DFT results

Task: estimate the HSE06-D3(BJ)//r²SCAN+rVV10 result for the reaction N-H* + SiHCl3 → N-SiHCl2* + HCl on a-Si₂N₂O surface with 1.7 NH₂ nm⁻², 3.4 OH nm⁻² and 3.4 NH nm⁻² (1.18 nm² cell) (remark: r2SCAN+rVV10 missed its lab check on barriers; its edge-sharing tetrahedra may be unusually reactive; one patch of a glass that a learned potential made; the slab has a lower form).
Answer: transition-state energy referenced to the reactants at infinite separation -0.10 eV

Q: What does rev-vdW-DF2//r²SCAN+rVV10 give for the reaction RuO4 → RuO4* (in which the surface's Si-N bond parts) at a full inhibitor layer of butanoic acid (bound by nPrCOOH + NH2* → C4H7O2* + NH3; 4.3 per nm²), less one molecule per cell, on a-Si₃N₄ with 4.3 NH₂/nm² and 4.3 NH/nm² (1.16 nm² cell) (remark: not checked against measurements; from a constrained structure, not a true saddle; its edge-sharing tetrahedra may be unusually reactive; one patch of a glass that a learned potential made; other bonds change too; the slab has a lower form)?
A: The transition-state energy referenced to the reactants at infinite separation is 4.18 eV, the activation barrier from the adsorbed state is 4.57 eV and the change in transition-state energy on inhibition, inhibited minus uninhibited, most favourable site on each surface is 3.85 eV.